DFT results

Q: What does MACE-MPA-0 (machine-learned potential) give for Ca2HgGe (space group Fm-3m) (remark: without LO-TO splitting)?
A: The highest optical phonon frequency at Γ is 163 cm-1.